{"formula": "a C dangling bond (backed by three Si) with added O near the interface of SiO2 on the polar faces of 4H-SiC", "case": "1.0 Å into the 4H-SiC from interface 2, the C face, (000-1), of 4H-SiC against SiO2", "xc": "HSE06", "remark": "one site in one model; the site was built around H, so may be tight; a lower structure may be missing; the passivant also bonds to other atoms; not checked against measurements", "binding energy E_b referenced to an isolated O atom, positive for a bound state, with the defect charge unchanged at -1 [eV]": 3.67, "energy released on binding a free O atom with the Fermi level at the bottom of the 4H-SiC conduction band [eV]": 3.67}
{"formula": "an N vacancy with added O near the interface of Si2N2O on Si(001)", "case": "0.2 Å into the Si from interface 1", "xc": "HISS", "remark": "one site in one model; includes a wider rearrangement of the stack; not checked against measurements", "binding energy E_b referenced to an isolated O atom, positive for a bound state, with the defect charge unchanged at -1 [eV]": 7.51}
{"formula": "(V_N + O) near the interface of polar-oriented GaN with overlying Si₃N₄", "case": "interface 1 (Si₃N₄ on Ga-polar GaN(0001)), 3.9 Å into the GaN", "xc": "HSE06", "remark": "one site in one model; not checked against measurements", "binding energy E_b referenced to an isolated O atom, positive for a bound state, with the defect charge unchanged at +1 [eV]": 7.82, "energy cost of removing the bound O as a free atom with the Fermi energy at the valence band edge E_v of GaN [eV]": 6.89, "E_b vs. free O atom (E_F = E_v + E_g/2 in GaN, > 0 if bound) [eV]": 7.82, "BE w.r.t. free O atom (positive = bound, E_F at GaN CB edge) [eV]": 7.32}
{"formula": "Ge dangling bond (backed by two Ge and one O) with added O near the interface of GeO2 on Ge(001)", "case": "0.8 angstroms inside the germanium from interface 1", "xc": "HISS", "remark": "one site in one model; the site was built around H, so may be tight; a lower structure may be missing; the passivant also bonds to other atoms; its depth differs with its charge; not checked against measurements", "binding energy E_b referenced to an isolated O atom, positive for a bound state, with the defect charge unchanged at -1 [eV]": 4.99, "E_b vs. free O atom (E_F at Ge midgap, positive if bound) [eV]": 4.94, "E_b vs. free O atom (E_F = E_C of Ge, positive if bound) [eV]": 4.99}